Calculated properties

Compound, Space group, System, Theory, Result
Ga5AlAs6, "C222, No. 21", -, DFT (r2SCAN), formation energy per atom -0.49 eV atom⁻¹
α-oxygen (O), -, at 1.5 GPa, sX-LDA, calculated bandgap 5.81 eV